First-principles data

When 3R-NbS2 (R3m, no. 160) is calculated with revPBE, the density of states within about 0.2 eV of the Fermi level is 0.862 states/eV per atom and the mean Fermi velocity is 2.472 10⁵ m/s.

We ran r2SCAN on cubic copper indium oxide CuIn5O8 (F-43m, no. 216) (uniaxial strain ∥ [001]: +1.5%) and found that its computed band gap is 0.00 eV.

When SnGe2Sb2Se6 (R3m) is calculated with rSCAN (remark: doubtful: it includes the strain energy of another functional's geometry), the energy of formation is -0.22 eV per atom.

When tetragonal calcium indium selenide CaIn2Se4 (I-4, no. 82) is calculated with PBEsol, the computed band gap is 1.45 eV.

When orthorhombic NaGe3P3 (Pmc21, no. 26) (-2% isotropic strain within the (001) plane) is calculated with PBE+D3, the mean electron mass is 0.38 electron masses.

We ran PET-OMat-S (machine-learned potential) on orthorhombic barium cadmium antimonide BaCd2Sb2 (Cmc21, no. 36) and found that its volume is 32.6 Å³ per atom.

We ran vdW-DF-cx on cubic ordered Ba0.5Ca0.5HfO3 (Fm-3m, no. 225) and found that its computed smallest direct gap is 3.561 eV.

We ran r2SCAN on hexagonal diamond Si (P63/mmc, no. 194) (-0.75% isotropic strain within the (0001) plane) and found that its lowest optical phonon at the zone centre (negative if imaginary) is 109.2 cm⁻¹.